crystal; space group; case; method; remark; result
orthorhombic Mo2W; Fmmm; +3.6% [100]/[001] shear strain; PBEsol; -; "⟨dNN⟩ 2.668 angstrom; shortest W–neighbor distance in the first coordination shell 2.677 angstrom; longest W bond length in the first coordination shell 2.767 angstrom"
monoclinic Ge3Sn; Cm; +1.5% [001]/[100] shear strain; PBEsol; -; "⟨dNN⟩ 2.502 angstrom; shortest Ge–neighbor distance in the first coordination shell 2.450 angstrom; longest Ge bond length in the first coordination shell 2.651 angstrom"
Zn2SO; Cm; +1.5% shear strain between [001] and [100]; PBEsol; -; "⟨dNN⟩ 2.063 angstrom; shortest Zn–neighbor distance in the first coordination shell 1.960 angstrom; longest Zn bond length in the first coordination shell 2.026 angstrom"
rhombohedral S3Sn2Te; R-3m; uniaxial [11-20] strain of +2%, laterally clamped; PBEsol; -; "⟨dNN⟩ 2.642 angstrom; shortest S–neighbor distance in the first coordination shell 2.577 angstrom; longest S bond length in the first coordination shell 2.623 angstrom"
tetragonal AgNiPt2; P4/mmm; lattice parameters set to NiAgCu2 values; PBE; -; "⟨dNN⟩ 2.634 angstrom; average nearest-neighbor distance at the 12-coordinate Pt site 2.648 angstrom"
hexagonal germanium carbide; P63mc; lattice parameters set to SiC values; PBE; -; "⟨dNN⟩ 1.895 angstrom; average nearest-neighbor distance at the 4-coordinate Ge site 1.897 angstrom"
hexagonal AuCuSn2; P-6m2; uniaxial [1-100] strain of -3%, laterally clamped; PBEsol; -; "⟨dNN⟩ 2.614 angstrom; shortest Au–neighbor distance in the first coordination shell 2.615 angstrom; longest Au bond length in the first coordination shell 2.846 angstrom"
rhombohedral SiSn; R3m; +5.4% [1-100]/[11-20] shear strain; PBEsol; -; "⟨dNN⟩ 2.515 angstrom; shortest Si–neighbor distance in the first coordination shell 2.349 angstrom; longest Si bond length in the first coordination shell 2.609 angstrom"
trigonal As2Ga3N; P3m1; uniaxial [0001] strain of +1%, laterally clamped; PBE; -; "⟨dNN⟩ 2.238 angstrom; shortest N–neighbor distance in the first coordination shell 1.968 angstrom; longest N bond length in the first coordination shell 1.968 angstrom"
copper monoxide; -; 2D form, uniaxially strained in-plane by -1.2%, normal to a shortest lattice vector; PBEsol; -; "⟨dNN⟩ 1.916 angstrom; separation of the outermost nuclei along the surface normal 0.527 angstrom; shortest Cu–neighbor distance in the first coordination shell 1.916 angstrom; longest Cu bond length in the first coordination shell 1.941 angstrom; in-plane lateral strain 0.711 %"
tetragonal BaMnSb2; I4/mmm; +5.4% [110]/[001] shear strain; PBE; not the ground state; "⟨dNN⟩ 3.040 angstrom; shortest Sb–neighbor distance in the first coordination shell 2.726 angstrom; longest Sb bond length in the first coordination shell 3.175 angstrom"
tetragonal Nb2TaW2; I4/mmm; lattice parameters set to TaW2Mo2 values; PBE; -; "⟨dNN⟩ 2.752 angstrom; average nearest-neighbor distance at the 8-coordinate Nb site 2.781 angstrom"